Simulation summary

Re<sub>10</sub>Ga<sub>11</sub>Si<sub>9</sub> (#3), (010) facet by BEEF-vdW, on RPBE's structures => adsorption energy of C by BEEF-vdW 2.12 eV, adsorption energy of O by BEEF-vdW -0.38 eV, adsorption energy of C less that of O by BEEF-vdW 2.50 eV